crystal  space group  functional  result
LaFeSiN  P4/nmm  r2SCAN meta-GGA  electrons per atom (filled shells, Si 3p) 2.6; band centre from the Fermi level (filled shells, Si 3p) -3.62 eV; electrons per atom (filled shells, N 2p) 4.0; band centre from the Fermi level (filled shells, N 2p) -3.72 eV
MnCoB  Pnma  r2SCAN meta-GGA  electrons per atom (filled shells, Mn 3d) 5.7; band centre from the Fermi level (filled shells, Mn 3d) -2.78 eV; electrons per atom (filled shells, Co 3d) 7.7; band centre from the Fermi level (filled shells, Co 3d) -3.02 eV; electrons per atom (filled shells, B 2p) 2.8; band centre from the Fermi level (filled shells, B 2p) -4.38 eV
Sr4Zn2AlSi5  P-6m2  r2SCAN meta-GGA  electrons per atom (filled shells, Zn 3d) 10; band centre from the Fermi level (filled shells, Zn 3d) -7.49 eV; electrons per atom (filled shells, Al 3p) 2.5; band centre from the Fermi level (filled shells, Al 3p) -3.19 eV; electrons per atom (filled shells, Si 3p) 3.7; band centre from the Fermi level (filled shells, Si 3p) -2.66 eV
HfTiMnCo  F-43m  r2SCAN meta-GGA  electrons per atom (filled shells, Co 3d) 7.8; band centre from the Fermi level (filled shells, Co 3d) -2.31 eV
BaScS2F  P4/mmm  r2SCAN meta-GGA  electrons per atom (filled shells, Ba 5p) 6.0; band centre from the valence band top (filled shells, Ba 5p) -12.20 eV; electrons per atom (filled shells, Sc 3d) 1.4; band centre from the valence band top (filled shells, Sc 3d) -3.31 eV; electrons per atom (filled shells, S 3p) 5.1; band centre from the valence band top (filled shells, S 3p) -1.79 eV
BaCuIn3  I4mm  r2SCAN meta-GGA  electrons per atom (filled shells, In 5p) 2.3; band centre from the Fermi level (filled shells, In 5p) -2.46 eV
Cs3Rb2InBr6  C2/m  r²SCAN+rVV10  electrons per atom (filled shells, Cs 5p) 6.0; band centre from the valence band top (filled shells, Cs 5p) -7.59 eV; electrons per atom (filled shells, Rb 4p) 6.0; band centre from the valence band top (filled shells, Rb 4p) -9.97 eV; electrons per atom (filled shells, In 5s) 1.9; band centre from the valence band top (filled shells, In 5s) -2.20 eV
Na8ZrSi6O18  R-3m  r2SCAN meta-GGA  electrons per atom (filled shells, Zr 4d) 1.7; band centre from the valence band top (filled shells, Zr 4d) -3.36 eV; electrons per atom (filled shells, Si 3p) 0.9; band centre from the valence band top (filled shells, Si 3p) -4.07 eV; electrons per atom (filled shells, O 2p) 5.2; band centre from the valence band top (filled shells, O 2p) -2.21 eV
C16H10N4  C2  r²SCAN+rVV10  electrons per atom (filled shells, C 2p) 2.7; band centre from the valence band top (filled shells, C 2p) -4.78 eV; electrons per atom (filled shells, H 1s) 0.7; band centre from the valence band top (filled shells, H 1s) -5.59 eV; electrons per atom (filled shells, N 2p) 3.6; band centre from the valence band top (filled shells, N 2p) -3.45 eV
Pd8SnGe2  C2/m  r2SCAN meta-GGA  electrons per atom (filled shells, Ge 4s) 1.4; band centre from the Fermi level (filled shells, Ge 4s) -9.44 eV; electrons per atom (filled shells, Ge 4p) 2.6; band centre from the Fermi level (filled shells, Ge 4p) -4.38 eV
Zr6Pd5Cu  P-1  r2SCAN meta-GGA  electrons per atom (filled shells, Zr 4d) 3.0; band centre from the Fermi level (filled shells, Zr 4d) -2.16 eV; electrons per atom (filled shells, Pd 4d) 9.2; band centre from the Fermi level (filled shells, Pd 4d) -3.81 eV; electrons per atom (filled shells, Cu 3d) 9.7; band centre from the Fermi level (filled shells, Cu 3d) -3.19 eV
V5Mo7  C2/m  r2SCAN meta-GGA  electrons per atom (filled shells, V 3d) 3.9; band centre from the Fermi level (filled shells, V 3d) -1.59 eV; electrons per atom (filled shells, Mo 4d) 5.3; band centre from the Fermi level (filled shells, Mo 4d) -2.44 eV
YCo2As2  P4/nmm  r2SCAN meta-GGA  electrons per atom (filled shells, Y 4d) 2.2; electrons per atom (filled shells, Co 3d) 8.0; band centre from the Fermi level (filled shells, Co 3d) -1.81 eV; electrons per atom (filled shells, As 4s) 1.5; band centre from the Fermi level (filled shells, As 4s) -12.15 eV; electrons per atom (filled shells, As 4p) 3.7
Pd14AgTe  Amm2  r2SCAN meta-GGA  electrons per atom (filled shells, Te 5p) 3.8; band centre from the Fermi level (filled shells, Te 5p) -5.58 eV
CuS3Br  Pmna  r2SCAN meta-GGA  electrons per atom (filled shells, Cu 3d) 9.7; band centre from the valence band top (filled shells, Cu 3d) -1.43 eV; electrons per atom (filled shells, S 3p) 4.0; electrons per atom (filled shells, Br 4p) 5.6; band centre from the valence band top (filled shells, Br 4p) -2.46 eV
TlAgBaCl6  P312  r²SCAN+rVV10  electrons per atom (filled shells, Tl 6s) 1.0; band centre from the valence band top (filled shells, Tl 6s) -6.88 eV; electrons per atom (filled shells, Tl 6p) 1.3; electrons per atom (filled shells, Ag 4d) 9.9; band centre from the valence band top (filled shells, Ag 4d) -1.48 eV; electrons per atom (filled shells, Ba 5p) 6.0